{"formula": "L-antimony(III) oxyfluoride", "sg": "Pnma", "xc": "r2SCAN+rVV10 shifted to the HSE06 gap", "refractive index along the a axis at 589 nm": 1.94, "index of refraction for b-polarized light (589 nm)": 2.17, "refractive index at 589 nm for light polarized along c": 1.94}
{"formula": "tetragonal SrAg₂F₈", "sg": "I422", "xc": "r2SCAN shifted to the HSE06 gap", "refractive index perpendicular to the c axis at 589 nm": 1.64, "refractive index at 589 nm for light polarized along c": 1.80}
{"formula": "triclinic C₁₄H₂₂Cd₂N₆O₁₂", "sg": "P1̄", "xc": "r2SCAN+rVV10 shifted to the HSE06 gap", "n(589 nm) at 43° from c": 1.61, "principal refractive index at 589 nm (38° from b)": 1.66, "refractive index at 589 nm in a direction 22° from the a axis": 1.77}
{"formula": "tetragonal Ra₂SnO₄", "sg": "I4/mmm", "xc": "r2SCAN shifted to the HSE06 gap", "refractive index perpendicular to the c axis at 589 nm": 2.01, "refractive index at 589 nm for light polarized along c": 2.04}
{"formula": "triclinic CuVO₃F", "sg": "P1̄", "xc": "r2SCAN shifted to the HSE06 gap", "principal refractive index at 589 nm (33° from b)": 2.14, "refractive index at 589 nm in a direction 33° from the a axis": 2.38, "n(589 nm) at 5° from c": 2.53}
{"formula": "rhombohedral CaBi₂PtO₆", "sg": "R3", "xc": "r2SCAN shifted to the HSE06 gap", "refractive index perpendicular to the c axis at 589 nm": 2.56, "refractive index at 589 nm for light polarized along c": 2.51}
{"formula": "triclinic C₁₂H₂₈N₂O₄Pd", "sg": "P1̄", "xc": "r2SCAN+rVV10 shifted to the HSE06 gap", "refractive index at 589 nm in a direction 25° from the a axis": 1.53, "n(589 nm) at 25° from c": 1.63, "principal refractive index at 589 nm (24° from b)": 1.67}
{"formula": "tetragonal Cs₂CaAt₂Cl₂", "sg": "I4/mmm", "xc": "r2SCAN+rVV10 shifted to the HSE06 gap", "refractive index perpendicular to the c axis at 589 nm": 1.86, "refractive index at 589 nm for light polarized along c": 1.90}
{"formula": "triclinic C₄H₁₂F₃FeN₂O₄S", "sg": "P1̄", "xc": "r2SCAN+rVV10 shifted to the HSE06 gap", "n(589 nm) at 52° from c": 1.60, "refractive index at 589 nm in a direction 18° from the a axis": 1.61, "n (λ = 589 nm, E along another direction 52° from c)": 1.64}
{"formula": "TlMgIO6", "sg": "P312", "xc": "r2SCAN shifted to the HSE06 gap", "refractive index perpendicular to the c axis at 589 nm": 2.17, "refractive index at 589 nm for light polarized along c": 2.25}
{"formula": "tetragonal Fr₅AuO₂Te", "sg": "P4/mmm", "xc": "r2SCAN+rVV10 shifted to the HSE06 gap", "refractive index perpendicular to the c axis at 589 nm": 2.03, "refractive index at 589 nm for light polarized along c": 2.16}
{"formula": "rhombohedral Ag₂HgMnCl₆", "sg": "R3", "xc": "r2SCAN+U+rVV10 shifted to the HSE06 gap", "refractive index perpendicular to the c axis at 589 nm": 2.13, "refractive index at 589 nm for light polarized along c": 1.95}
{"formula": "CaNiF5", "sg": "P21/c", "xc": "r2SCAN+U shifted to the HSE06 gap", "refractive index at 589 nm for light polarized along c": 1.51, "index of refraction for 589 nm light polarized perpendicular to the bc-plane": 1.62, "index of refraction for b-polarized light (589 nm)": 1.63}
{"formula": "C28H22N4O2", "sg": "P-1", "xc": "r2SCAN+rVV10 shifted to the HSE06 gap", "principal refractive index at 589 nm (41° from b)": 1.70, "n(589 nm) at 34° from c": 1.98, "refractive index at 589 nm in a direction 50° from the a axis": 2.20}
{"formula": "orthorhombic IrAsS", "sg": "Pca2₁", "xc": "r2SCAN shifted to the HSE06 gap", "refractive index along the a axis at 589 nm": 3.86, "index of refraction for b-polarized light (589 nm)": 3.86, "refractive index at 589 nm for light polarized along c": 3.87}
{"formula": "rhombohedral CsNpF₆", "sg": "R3̄", "xc": "r2SCAN shifted to the HSE06 gap", "refractive index perpendicular to the c axis at 589 nm": 1.54, "refractive index at 589 nm for light polarized along c": 1.56}
{"formula": "monoclinic Cs₃KAg₂Sb₂", "sg": "Pm", "xc": "r2SCAN+rVV10 shifted to the HSE06 gap", "refractive index at 589 nm in a direction 32° from the a axis": 2.77, "index of refraction for b-polarized light (589 nm)": 3.52, "n(589 nm) at 49° from c": 3.55}
{"formula": "triclinic C₁₀H₈ClN₃O₂Zn", "sg": "P1̄", "xc": "r2SCAN+rVV10 shifted to the HSE06 gap", "refractive index at 589 nm in a direction 29° from the a axis": 1.59, "n(589 nm) at 39° from c": 1.88, "principal refractive index at 589 nm (42° from b)": 2.08}
{"formula": "hexagonal Cs₃Y₂I₉", "sg": "P6₃/mmc", "xc": "r2SCAN+rVV10 shifted to the HSE06 gap", "refractive index perpendicular to the c axis at 589 nm": 2.03, "refractive index at 589 nm for light polarized along c": 2.02}
{"formula": "PbOsF6", "sg": "P-1", "xc": "r2SCAN shifted to the HSE06 gap", "refractive index at 589 nm in a direction 27° from the a axis": 1.70, "n(589 nm) at 17° from c": 1.76, "principal refractive index at 589 nm (15° from b)": 1.81}
{"formula": "monoclinic LuP₃O₉ (lutetium metaphosphate)", "sg": "Cc", "xc": "r2SCAN shifted to the HSE06 gap", "index of refraction for b-polarized light (589 nm)": 1.57, "refractive index at 589 nm nearly normal to the ab plane": 1.57, "refractive index at 589 nm in a direction 7° from the a axis": 1.58}
{"formula": "monoclinic ErIBr₂", "sg": "C2/m", "xc": "r2SCAN+rVV10 shifted to the HSE06 gap", "n(589 nm) at 27° from c": 1.96, "refractive index at 589 nm in a direction 44° from the a axis": 2.02, "index of refraction for b-polarized light (589 nm)": 2.03}
{"formula": "rhombohedral Rb₂CeTe₃O₁₂", "sg": "R3̄m", "xc": "r2SCAN shifted to the HSE06 gap", "refractive index perpendicular to the c axis at 589 nm": 1.86, "refractive index at 589 nm for light polarized along c": 1.91}
{"formula": "Rb2LaNb2O7Cl", "sg": "P4/mmm", "xc": "r2SCAN shifted to the HSE06 gap", "refractive index perpendicular to the c axis at 589 nm": 1.97, "refractive index at 589 nm for light polarized along c": 2.00}
{"formula": "orthorhombic Na₅InCl₈", "sg": "Cmmm", "xc": "r2SCAN+rVV10 shifted to the HSE06 gap", "refractive index along the a axis at 589 nm": 1.65, "index of refraction for b-polarized light (589 nm)": 1.65, "refractive index at 589 nm for light polarized along c": 1.66}
{"formula": "SrLa3Ti4O12", "sg": "P1", "xc": "r2SCAN+U shifted to the HSE06 gap", "n(589 nm) at 5° from c": 1.54, "refractive index at 589 nm in a direction 41° from the a axis": 2.03, "principal refractive index at 589 nm (41° from b)": 2.56}
{"formula": "tetragonal Ba₂AgOsO₆", "sg": "I4/m", "xc": "r2SCAN shifted to the HSE06 gap", "refractive index perpendicular to the c axis at 589 nm": 3.44, "refractive index at 589 nm for light polarized along c": 2.54}
{"formula": "triclinic C₂₄H₂₂O₁₂P₄Rb₂", "sg": "P1̄", "xc": "r2SCAN+rVV10 shifted to the HSE06 gap", "principal refractive index at 589 nm (6° from b)": 1.66, "refractive index at 589 nm in a direction 21° from the a axis": 1.80, "n(589 nm) at 24° from c": 2.12}
{"formula": "tetragonal RbCuPS₄", "sg": "I4/mcm", "xc": "r2SCAN+rVV10 shifted to the HSE06 gap", "refractive index perpendicular to the c axis at 589 nm": 1.55, "refractive index at 589 nm for light polarized along c": 2.09}
{"formula": "monoclinic C₆H₁₆AuBF₄N₄", "sg": "C2/c", "xc": "r2SCAN+rVV10 shifted to the HSE06 gap", "refractive index along the a axis at 589 nm": 1.71, "index of refraction for b-polarized light (589 nm)": 1.74, "index of refraction at 589 nm for light polarized perpendicular to the ab-plane": 1.88}
{"formula": "monoclinic C₁₃H₁₄N₂O₄", "sg": "P2₁", "xc": "r2SCAN+rVV10 shifted to the HSE06 gap", "n(589 nm) at 15° from c": 1.57, "refractive index at 589 nm in a direction 28° from the a axis": 1.83, "index of refraction for b-polarized light (589 nm)": 1.93}
{"formula": "monoclinic Cs₂NaBAs₂", "sg": "C2/m", "xc": "r2SCAN+rVV10 shifted to the HSE06 gap", "index of refraction for b-polarized light (589 nm)": 2.21, "n(589 nm) at 49° from c": 2.80, "refractive index at 589 nm in a direction 20° from the a axis": 2.91}